{"formula": "GeSi3C3Sn", "sg": "#8", "xc": "revTPSS", "density of states N(E) averaged over approximately EF ± 0.4 eV [states/eV per atom]": 0.098}
{"formula": "W2AlGaB2", "sg": "#5", "case": "Pb_Al defect, sublattice concentration 1/5", "xc": "DFT (PBEsol)", "density of states N(E) averaged over approximately EF ± 0.4 eV [states/eV per atom]": 0.233}